| Formula | Symmetry | Case | Method | Energy of formation [eV per atom] |
|---|---|---|---|---|
| V3PdSb3 | C2/m, #12 | - | r²SCAN+rVV10 | -0.28 |
| ZnSc2TeO6 | Pnma, #62 | NM calculation | r²SCAN+rVV10 | -2.58 |
| VCoPd | I4mm | - | r2SCAN meta-GGA | -0.09 |
| Ir3Si4 | Pnma, #62 | - | r2SCAN meta-GGA | -0.71 |
| Co2NiCu3As3 | Amm2, #38 | - | r²SCAN+rVV10 | -0.01 |
| Ca3Ti3Cu4 | P4/mmm, #123 | - | r2SCAN meta-GGA | 0.05 |
| TlRuO4 | P2/c, #13 | - | HSE06 hybrid DFT | -0.74 |
| NiBO2 | I-42d | - | HSE06 hybrid DFT | -1.67 |